Computed values

RPBE + defect scattering theory run on scandium trialuminide (Al3Sc) (No. 221), B_i-V_Sc complex (remark: not checked against measurements) finished: dilute-limit defect resistivity per at.% = 20.6 μΩ cm per at.%